Computed values

SiO2(101) surface (α-cristobalite) bearing 4.9 OH/nm² as single silanols, reaction O-H* + SiCl4 → O-SiCl3* + HCl (first ligand exchange), slab model with a 1.63 nm² lateral cell by ωB97M-V//r2SCAN+rVV10 (remark: not checked against measurements) => precursor-state adsorption energy before reaction (negative = bound) -0.45 eV, overall reaction energy, from separated reactants to separated products -0.52 eV, ΔE_rxn from the separated reactants to the adsorbed products, prior to desorption -0.94 eV, desorption energy of the gaseous product 0.41 eV
a-InGaZnO4 at a low density of 4.75 g/cm³, O atom (bonded to 1 In, 1 Ga and 1 Zn at 1.84 to 2.09 Å) (the lower in coupling of 2 such), defect-free quenched configuration #2 by r²SCAN (remark: such values missed their lab check; a learned potential made the glass) => electric quadrupole coupling constant C_Q of the O-17 nucleus -3.44 MHz, quadrupolar asymmetry parameter η_Q 0.63
substrate-free HfO2 film 2 cation layers thick, cut parallel to the (001) plane of the monoclinic P21/c crystal, 2 × (O → 2 F) per face per cell, cell area 26 Å² by HSE06 on r2SCAN+rVV10 geometries (remark: not checked against measurements; the k-mesh can miss a band edge) => electron affinity from the bulk CBM, averaged over both surfaces 4.85 eV
bare ruthenium(0001), reaction SiMe3Cl → C3H8ClSi* + H* (by C-H scission; SiMe3Cl = chlorotrimethylsilane), 1.01 nm² of surface per supercell by optB88-vdW//r2SCAN+rVV10 (remark: not checked against measurements) => reaction energy to the adsorbed products relative to the separated reactants (annealed surface) -1.10 eV